Calculated properties

Compound & Space group & System & experiment & Functional & Result \\
\hline
In3AsSb2 & #44 & +2.25% biaxial strain parallel to (001) & - & PET-OMAD-S (machine-learned potential) & lowest Γ-point phonon frequency excluding acoustic modes (imaginary reported as negative) 40.10 cm⁻¹ \\
CaF2-type CoSi2 & - & -3% biaxial strain parallel to (001) & - & GFN1-xTB (tight binding) & lowest Γ-point phonon frequency excluding acoustic modes (imaginary reported as negative) 271.1 cm⁻¹ \\
ordered Zr0.5Ti0.5O2 & #119 & (001) plane strained biaxially by +2%, remaining dimensions unchanged & Zr0.5Ti0.5O2 (Pbcn): refractive index 2.2 (film, at 500 nm) & PBEsol+D3(BJ)-ATM & lowest Γ-point phonon frequency excluding acoustic modes (imaginary reported as negative) -215.3 cm⁻¹; average high-frequency dielectric constant 5.624; long-wavelength index of refraction (isotropic average) 2.372; refractive index difference ne − no -0.138 \\
Ga3PAs2 & P3m1 & - & - & PET-MAD-S 1.6 (machine-learned potential) & lowest Γ-point phonon frequency excluding acoustic modes (imaginary reported as negative) 58.40 cm⁻¹ \\
ordered Ge0.125Si0.875 & #215 & (001) plane strained biaxially by -3.6%, remaining dimensions unchanged & - & GFN1-xTB (tight binding) & lowest Γ-point phonon frequency excluding acoustic modes (imaginary reported as negative) 66.15 cm⁻¹ \\
HgPb3STe3 & #25 & - & - & PBEsol & lowest Γ-point phonon frequency excluding acoustic modes (imaginary reported as negative) 22.57 cm⁻¹ \\
NdS & #225 & +1.2% strain applied along the [001] axis & - & PBE & lowest Γ-point phonon frequency excluding acoustic modes (imaginary reported as negative) 225.8 cm⁻¹ \\
ordered Sn0.25Si0.75 & #160 & - & - & PBE & lowest Γ-point phonon frequency excluding acoustic modes (imaginary reported as negative) 77.00 cm⁻¹ \\
rock-salt CeO & - & -0.5% biaxial strain parallel to (111) & - & SevenNet-0 (machine-learned potential) & lowest Γ-point phonon frequency excluding acoustic modes (imaginary reported as negative) 252.4 cm⁻¹ \\
Co2Te3 & #148 & - & - & MACE-MPA-0 (machine-learned potential) & lowest Γ-point phonon frequency excluding acoustic modes (imaginary reported as negative) 86.16 cm⁻¹ \\
In3PAsSb & #156 & - & - & PBEsol & lowest Γ-point phonon frequency excluding acoustic modes (imaginary reported as negative) 30.27 cm⁻¹ \\
wurtzite InSb & P63mc & +1% biaxial strain in the (11-20) plane & - & LDA & lowest Γ-point phonon frequency excluding acoustic modes (imaginary reported as negative) 31.19 cm⁻¹ \\